Simulation summary

According to DFT-HSE06, BCa3O32V12 [P1] has a theoretical density of 3.20 g/cm³ and a decomposition energy ΔEd (compound minus competing phases) of 36 meV per atom.

According to DFT-r2SCAN, IrMgOsTi [F-43m] has a theoretical density of 12.91 g/cm³, a decomposition energy ΔEd (compound minus competing phases) of 153 meV per atom, a cohesive energy (E_coh) of 5.91 eV atom⁻¹ and a N(EF) of 0.74 per eV per atom.

At the r2SCAN+rVV10 level, MgZnTe2 [P-4m2] shows a theoretical density of 4.66 g/cm³, a decomposition energy ΔEd (compound minus competing phases) of 20 meV per atom and a cohesive energy (E_coh) of 2.87 eV atom⁻¹.

At the RPBE level, the (001) surface plane of C4Hf3U [P4/nmm] (remark: on (001), next to C and U, at a higher saddle than the lowest, with the bond at 1.26 Å) shows a RPBE energy of the N2 dissociation transition state relative to the gas-phase molecule and clean surface of 0.28 eV.

According to DFT-r2SCAN, LiTi2Ta6Nb10C15S6 [C2/m] has a net spin moment of 0.00 μB per atom.

According to DFT-r2SCAN, BaO2TeZr [P4mm] has an E_f of -2.76 eV atom⁻¹.

According to r2SCAN+U, CuMn2AlO6 [P-1] (remark: the magnetic order is undecided) has a largest atomic magnetic moment of 3.27 μB, a net magnetization of 0.00 T and a ferromagnetic stabilization energy relative to the lowest competing magnetic order of 0.0 meV per magnetic atom.

According to band alignment in G0W0 (on r2SCAN's bands), the (001) surface plane of CaCs4Na3SbTe3 [P4/nmm] has a G0W0 ionization potential of 3.47 eV and an electron affinity χ of the lowest-energy surface from G_0W_0 of 0.53 eV.